compound; symmetry; case; functional; remark; result
CaCl₂O₄; -; neutral missing Cl atom in a sheet, cell size N_atoms = 28; HSE06; -; "theoretical HOMO-LUMO energy gap ΔEHL 2.881 eV; M_tot per cell 1 μB; maximum local spin moment 0.347 μB"
TeSe2; R-3m; sheet, 5 layers; r2SCAN+D3(BJ); -; E_vac − E_CBM 5.3 eV
Ca₂YZn₃(1 1 0) surface; #123; slab thickness = 10.1 Å; HSE06; -; DOS within ~0.2 eV of EF 0.522 states/eV per atom
CaCl₃In; #63; neutral missing Cl atom (site 2 of 2), 30-atom cell, μi = μi(pure element); r2SCAN; doubtful: it includes the strain energy of another functional's geometry; formation energy E_f 4.3 eV